DFT results

When Sn2Ge (space group C2/m, #12) is calculated with r²SCAN, the bulk modulus is 50 GPa.
We ran r²SCAN on Mn3GeC (space group Pm-3m, #221) and found that its bulk modulus is 100 GPa.
When Li2AgF6 (space group P42/mnm) is calculated with r²SCAN, the bulk modulus is 50 GPa.
We ran r²SCAN on Y2PtAs2 (space group P63/mmc, #194) and found that its bulk modulus is 103 GPa.
We ran r2SCAN+rVV10 on beta-AgIO3 and found that its bulk modulus is 44 GPa.
When WRh (space group Pmma, #51) is calculated with r²SCAN, the bulk modulus is 313 GPa.
When Sr3(BO3)2 (space group R-3c) is calculated with r2SCAN+rVV10, the bulk modulus is 86 GPa.
When InSn2Sb (space group I-42d, #122) is calculated with r2SCAN+rVV10, the bulk modulus is 42 GPa.
We ran PBEsol on TiNi (space group P31m) and found that its bulk modulus is 167 GPa. In experiments on TiNi (B2, Pm-3m), the bulk modulus is 140 GPa.
When VCrMn4Co6B6 (space group Pm, #6) is calculated with r²SCAN, the bulk modulus is 240 GPa.
We ran r2SCAN+U on Fe2InO4 (space group Cm, #8) and found that its bulk modulus is 165 GPa.
When MnO2 (space group Fd-3m, #227) is calculated with r2SCAN+U, the bulk modulus is 112 GPa. When MnO2 (phase not stated) is measured, the bulk modulus is 340 GPa (polycrystal, adiabatic, Birch-Murnaghan fit, initial density 4.31 g/cm3, shock-wave Hugoniot).